{"compound": "Si-terminated CoSi2(111) slab with adsorbed cyclo[CH(CH2CH3)CH2CH2CH2CH2]", "method": "rev-vdW-DF2", "length of the longest C-C bond within the adsorbed species [Å]": 1.55}
{"compound": "Al(CH3CH(CH2)CH3)2I adsorbed on Al/Sc-terminated Al3Sc(111)", "method": "rev-vdW-DF2", "remark": "an adsorbate has partly split; some starts fell apart, so it may be short-lived", "length of the longest C-C bond within the adsorbed species [Å]": 1.55, "aluminum–iodine bond length in the adsorbate [Å]": 3.11}
{"compound": "Ti(N(CH3)2)Cp adsorbed on Al-terminated γ-TiAl(110)", "method": "rev-vdW-DF2", "length of the longest C-C bond within the adsorbed species [Å]": 1.43}
{"compound": "adsorbed cyclo-CH(CH2CH3)CH2CH2CH2CH2 on the (111) surface of iridium", "method": "rev-vdW-DF2", "length of the longest C-C bond within the adsorbed species [Å]": 1.54, "carbon–hydrogen bond length in the adsorbate [Å]": 1.15}